Simulation summary

| crystal | symmetry | system | theory | remark | result |
|---|---|---|---|---|---|
| ZnLa2MnO6 | R-3 | - | PBEsol+DMFT | - | largest long-lived d-shell local moment in the paramagnetic state 2.948 Bohr magnetons; largest instantaneous d-shell magnetic moment 3.154 Bohr magnetons |
| Mg2Cu4SiGeS6Se2 | Cm | - | DSH | - | calculated minimum direct energy gap 2.580 eV |
| AgSb2PSe2 | I-4m2 | lattice parameters set to AgIn2PSe2 values | TASK | - | density of states N(E) averaged over approximately E_F ± 0.2 eV 0.270 states/eV per atom |
| HgSn2S3 | I4/mmm | - | r2SCAN+rVV10 | - | V/N 23 Å3/atom |
| osmium tetraoxide | I-42m | - | r2SCAN+D3(BJ) | - | bulk modulus B_0 14 GPa |
| Li8Mg | I4/mmm | - | PET-OMAD-S (machine-learned potential) | doubtful: it relaxed to a cell whose proportions differ from the given one's by over 8% | E_f 0.0 eV atom⁻¹ |
| CoCrCaC2 | I-4m2 | ↑↑↓ | LDA | doubtful: the run may have ended in a false, metastable or unconverged electronic or spin state | spin polarisation near the Fermi level -0.77 %; maximum local spin moment 0.056 Bohr magnetons |
| Rh4NiAl5 | P4/mmm | - | PET-OMat-S (machine-learned potential) | - | bulk modulus B_0 182 GPa |